DFT results

When a free-standing (100) film of 6 cation layers cut from polar orthorhombic (Pca21) Hf0.5Zr0.5O2 (polar axis c, Hf and Zr in alternate planes, 1×2 cell, bare, doped with 1 Sr for Hf and 1 O vacancy per 51 Å² cell, dopants in the middle layers) is calculated with LDA on r2SCAN+rVV10 geometries (remark: not checked against measurements), the dissolution energy of rocksalt SrO with displaced host cations forming monoclinic HfO2 is 1.002 eV per Sr. We ran PBEsol on r2SCAN+rVV10 geometries on a t-ZrO2 (101) slab in vacuum (P42/nmc, 6 cation layers) (indexed using lattice parameters 3.6, 3.6 and 5.2 Å, nothing adsorbed, 1 Sr-for-Zr substitution(s) with 1 O vacancy per 45 Å² cell, dopants at the film center) (remark: not checked against measurements; the doped film is only metastable) and found that its dissolution energy of rocksalt SrO with displaced host cations forming monoclinic ZrO2 is 0.068 eV per Sr and its doping-induced change in vacuum-level offset (absolute value) is 0.14 eV.